Simulation summary

When the recoil ejection of OSiF2(OH) from the surface of non-crystalline SiO₂ with free OH, rearranged, then with added HF at an areal density of 5.5 nm⁻² (single trajectory, recoil energy 14.4 eV, whole OSiF₂(OH) group kicked along the outward surface normal, 1 O–Si bond to the surface, group's O atom 2.54 Å below the topmost atom, 1.45 nm² cell, 0 K) is calculated with r2SCAN molecular dynamics (remark: a learned potential made the glass), the change in OSiF₂(OH) height from 0 to 10.3 fs is 0.530 Å, the change in OSiF₂(OH) height from 0 to 20.8 fs is 1.01 Å, the change in OSiF₂(OH) height from 0 to 34.3 fs is 1.54 Å, the change in OSiF₂(OH) height from 0 to 49.3 fs is 2.01 Å, the change in OSiF₂(OH) height from 0 to 71.8 fs is 2.50 Å and the change in OSiF₂(OH) height from 0 to 101.8 fs is 3.01 Å.